Computed values

Y₄CoGa₃ (space group Pmm2) by r2SCAN => shear modulus 35 GPa, elastic modulus (E) 90 GPa